Calculations on one He atom in a-Y₂Si₂O₇ (at one cell's bottleneck, in a ring of 2 Y, 2 Si and 4 O atoms, centred 1.67 Å from the nearest atom of the undisturbed glass, closest contact He to O 2.11 Å) with r²SCAN+rVV10 (remark: not checked against measurements; a learned potential made the glass) yield an energy barrier for permeation from the gas phase to the highest saddle point on the most favourable path through the glass of 1.32 eV, an Ea for diffusion (highest transition state on the easiest route through the glass vs. the most stable site) of 1.30 eV and a ZPVE contribution to the permeation energy barrier of 0.08 eV.
Calculations on a pair made of a substitutional Ti impurity at the Al site and a substitutional O impurity at the N site (Ti_Al–O_N) in wurtzite AlN in P6₃mc, no. 186 (charge +1, spin 1/2, about Cs symmetry, nucleus: Al with 4 N at 1.88 to 1.89 Å, 3.23 Å from the atom with the most spin) with DD-PBE0 on HSE06 geometries (remark: the isotropic part lacks core polarization) yield an a_iso(²⁷Al) of 19.0 MHz and an axial part b of the aluminum-27 hyperfine interaction (A∥ = A_iso + 2b) of 1.41 MHz.
Calculations on the band of the antisymmetric N-H stretch of weakly hydrogen-bonded NH2 bonded to Si (2 modes per cell) at the reacting site after the step Ru(dmbd)(CO)3 → Ru(dmbd)(CO)2* + CO (dmbd = 2,3-dimethylbutadiene) on β-Si3N4(0001) with 6.0 NH2 and 6.0 NH per nm² (1.5 nm² cell) with r²SCAN+rVV10 (remark: such values missed their lab check in r2SCAN+rVV10; the product may have lower forms) yield an intensity-weighted ⟨ν̃_harm⟩ of 3626 cm-1 and a harmonic frequency with H replaced by D of 2674 cm-1.
With HSE06, we obtain for a pair made of a vacant O site and a substitutional Hf impurity at the La site (Va_O–Hf_La) in hexagonal La₂O₃ in P3̄m1, no. 164 (charge state -2, spin-3/2, near-C3v symmetry, at the O site coordinated by 4 La (mean distance 2.39 Å)) (remark: the ground state is unsure) a total hafnium spin population of 0.23 electrons, a total lanthanum spin population of 1.82 electrons and a total oxygen spin population of 0.94 electrons.
Calculations on the sublimation 1/2 Zn2(C17H32N3)2(Et)2(s) → ZnC19H37N3(g) (C17H32N3 has SMILES CCN(CC)C(=NC1CCCCC1)[N-]C1CCCCC1) (molecular crystal, space group P-1) with r²SCAN+rVV10//rev-vdW-DF2 (remark: the same calculation in rev-vdW-DF2 missed its lab check on differences between like compounds) yield an E_sub (no ZPE or thermal corrections) of 177.1 kJ mol⁻¹ and an enthalpy of sublimation at 298 K of 173.9 kJ mol⁻¹.
Calculations on the band of the Mo-H stretch of MoH bonded to two N and O (one mode per cell) at the reacting site after the step O-Mo(NMe2)3* → O-MoH(NMe2)2* + MeN=CH2 (earlier: Mo(NMe2)4 binds at O-H and loses NMe2 as HNMe2) on α-cristobalite SiO2(101) with 4.9 single silanols per nm² (1.6 nm² cell) with rev-vdW-DF2 (remark: not checked against measurements; the product may have lower forms) yield a surface-normal component of the infrared intensity per cell of 27 km/mol.
Calculations on a C atom (bonded to H and 2 C, and to Ru of the surface; one of 3 alike) of intact adsorbed CoCp2 on clean RuAl(110) surface (at a coverage of 1.00/nm²) with r²SCAN+rVV10 (remark: partly dissociated, with a bond stretched by over 18%; may be in another magnetic state; at best metastable, as a reacted form is lower) yield a C-H bond distance of 1.09 Å, a shortest C–C bond length of 1.46 Å, a C-C bond length (max) of 1.47 Å, a distance from adsorbate C to the bonded surface Ru atom of 2.18 Å and a vertical position with respect to the top non-H surface atom prior to adsorption of 2.3 Å.
With RPBE on rescaled r²SCAN geometries, we obtain for B trapped at a vacancy of Co in CoSi2 in Fm-3m (remark: not checked against measurements; the lowest interstitial has a host atom off its site, which may take a high barrier to reach; in the undisturbed crystal it would dissolve less, bind to vacancies much more strongly and perhaps move faster) a log₁₀ cv for 50% B trapping at 100 °C (cv in vacancies per host atom) of -18.5, a log₁₀ cv for 50% B trapping at 400 °C (cv in vacancies per host atom) of -10.1 and a log₁₀ cv for 50% B trapping at 800 °C (cv in vacancies per host atom) of -6.2.
Calculations on the aqueous conversion of [Pt(C3H2O4)(OH)(H2O)]⁻ (square planar, singlet, ligand bound by 2 carboxyl O) to [Pt(C3H3O4)(OH)2(H2O)]⁻ (square planar, singlet, ligand bound by 1 carboxyl O, protonated at carboxyl O) (balanced by liquid water; ligand, in any protonation state: malonate) with PBE0-D3(BJ)/SMD//B3LYP-D4 with no outer waters (remark: not checked against measurements) yield a ΔG°(25 °C) of 31.0 kJ mol⁻¹.
Calculations on the band of the Ge-Si stretch of Si bonded to three C and Ge (one mode per cell) at the reacting site after the step Ge-H* + SiMe3(NMe2) → Ge-SiMe3* + HNMe2 on Ge(100)-(2×1), with one H on each dimer atom (1.3 nm² cell) with rev-vdW-DF2 (remark: the product may have lower forms) yield an average length of the stretching bonds of 2.419 Å.
Calculations on an interstitial Mn atom (Mnᵢ) in BN in F4̄3m, no. 216 with r2SCAN (remark: a lower state may be missing) yield a number of singly occupied orbitals in the +2 charge state of 1, a number of singly occupied orbitals in the +1 charge state of 0.0, a number of singly occupied orbitals in the 0 charge state of 1, a number of singly occupied orbitals in the -1 charge state of 0.0, a Mn local moment for q = +2 (PAW sphere) of 0.74 μB and a Mn local moment for q = 0 (PAW sphere) of 0.68 μB.
With LAK with a full core hole on r²SCAN geometries, we obtain for an O atom (of a hydroxyl; neighbours Zn at 2.12 Å (which has 4 O), In at 2.29 Å (5 O), In at 2.60 Å (6 O); H at 0.986 Å; 0.99 Å from the defect) at interstitial H (charge +1; as a hydroxyl; nearest metals Zn at 2.6 Å, Zn at 2.6 Å, In at 2.8 Å, In at 2.9 Å and Ga at 3.2 Å) in amorphous InGaZnO₄ with a low mass density of 5.24 g cm⁻³ (1 eV line broadening, absolute energy scale set by the measured peak of ZnO) (remark: such values missed their lab check; a learned potential made the glass) an O K-edge XANES onset energy at σ = 0.25 Mb of 532.94 eV, a center of gravity of the O K-edge absorption from 528 to 548 eV of 538.92 eV, an energy position of peak 1 of 2 in the O K-edge X-ray absorption near-edge structure of 536.4 eV and a hν at the 2nd of 2 O K-edge absorption maxima of 539.1 eV.